When LaBiRuO5 (P2/m, No. 10) is calculated with r²SCAN+rVV10, the formation energy is -2.04 eV per atom.

We ran r²SCAN on CuGa5O8 (P21/m, No. 11) (ISPIN = 1) and found that its density is 6.09 g cm⁻³ and its cohesive energy (E_coh) is 4.80 eV per atom.

We ran r²SCAN+rVV10 on Zr2OSe3 (P-3m1) and found that its net magnetization is 0.00 μ_B/atom.

We ran HSE on K5Ag8TbF32 (P422, No. 89) (remark: 4f moments left out) and found that its net magnetization is 0.00 μ_B/atom.

We ran r²SCAN on Fe2AlSi (P21) and found that its bulk modulus K is 166 GPa.

We ran r²SCAN on the ordered Be3As0.5P1.5(10-10) surface (P-3m1, No. 164) and found that its surface energy σ is 0.48 J/m2.

When CrS (C2/c) is calculated with r²SCAN, the G is 37 GPa and the E is 95 GPa.

We ran an independent-particle absorption spectrum (r²SCAN, shifted to HSE06's gap) on Sr2Bi3RuO12 (C2, No. 5) (gap: HSE06, wavelength: 589, thickness: 500) and found that its theoretical energy of the absorption threshold above the fundamental gap is 0.08 eV, its refractive index at a wavelength of 589 nm is 2.41 and its birefringence (λ = 589 nm) is 0.547.

When La3MoAs5 (P63/mcm, No. 193) is calculated with r²SCAN+rVV10, the largest site-resolved magnetic moment is 1.07 μ_B, the net magnetization is 0.08 T, the magnitude of the spin polarization at the Fermi level is 46 % and the lowest energy among non-FM spin configurations, referenced to FM is 11 meV per magnetic atom.

We ran r²SCAN on MnGeSi2N5 (P21/m) and found that its largest site-resolved magnetic moment is 3.15 μ_B, its net magnetization is 0.00 T and its lowest energy among non-FM spin configurations, referenced to FM is -127 meV per magnetic atom.

When NbTeF2 (C2/m, No. 12) is calculated with r²SCAN+rVV10, the formation energy is -2.13 eV per atom.

When Ta2SbO7 (R-3, No. 148) is calculated with r²SCAN+rVV10, the atomic volume is 13.0 Å³ per atom.

When CuMg2AlTe4 (I-42m, No. 121) is calculated with r²SCAN+rVV10, the net magnetization is 0.00 μ_B/atom.

We ran r²SCAN+rVV10 on Hf3P2S3 (P3m1, No. 156) and found that its theoretical bandgap energy is 0.00 eV.

We ran r²SCAN on NiPd4 (P-3m1, No. 164) and found that its net magnetization is 0.46 μ_B/atom.

When MgFeGe (Pnnm, No. 58) is calculated with r²SCAN, the net magnetization is 0.00 μ_B/atom.

When YIn2N3 (Pmn21, No. 31) is calculated with r²SCAN, the density is 6.48 g cm⁻³ and the cohesive energy (E_coh) is 4.54 eV per atom.

When LuVBi2 (I4mm, No. 107) (ISPIN = 1) is calculated with r²SCAN+rVV10, the density is 10.45 g cm⁻³, the cohesive energy (E_coh) is 4.06 eV per atom and the Fermi-level density of states is 0.296 per eV per atom.

We ran GGA-PBEsol on HfFeCoH3 (C2) and found that its net magnetization is 0.00 μ_B/atom.

When Ru3O4 (Pmn21, No. 31) is calculated with r²SCAN, the density is 7.85 g cm⁻³, the energy relative to competing phases is 91 meV atom⁻¹, the cohesive energy (E_coh) is 5.25 eV per atom and the Fermi-level density of states is 0.52 per eV per atom.

We ran r²SCAN on W5N6 (P63/mcm) (no spin) and found that its theoretical bandgap energy is 0.00 eV.

We ran HSE on LaNdAcMnPO3Te (P4/nmm) and found that its atomic volume is 20.9 Å³ per atom.

When RbNaCoMnSe3 (P-1, No. 2) is calculated with r²SCAN, the atomic volume is 29.4 Å³ per atom.

When Bi2FeTe5 (P21/c, No. 14) is calculated with r²SCAN+rVV10, the density is 7.07 g cm⁻³, the energy relative to competing phases is 44 meV atom⁻¹ and the cohesive energy (E_coh) is 2.98 eV per atom.